We ran r2SCAN+D3(BJ)-ATM on rhombohedral CdZn₃STe₃ in R3m, No. 160 and found that its heat of formation is -0.60 eV/atom.

We ran PBEsol on ZrInAl2 in P4/mmm (remark: without LO-TO splitting) and found that its maximum zone-center phonon frequency (no LO-TO splitting) is 293 cm-1.